- CdHgS₂(100) slab (P4̄m2), 6.2 Å film: HSE06 surface formation energy 0.34 J m-2